Simulation summary

Q: What does HSE06 ΔSCF on r2SCAN+rVV10 geometries give for a surface Ga atom (bonded to 4 O, and to N of the adsorbate; 0.8 Å below the adsorbate-free surface's top heavy atom) beside intact adsorbed Ti(NMe2)4 on a-InGaZnO₄ with OH coverage of 6.9 nm⁻² (coverage 0.86 per nm²) (remark: its lab check passed, but had no case like this; one small patch, and a learned potential made the glass; the surface is metastable, as it has a lower form)?
A: The core-level Ga 2p3/2 binding-energy shift (relative to the substrate's own line) is -0.03 eV.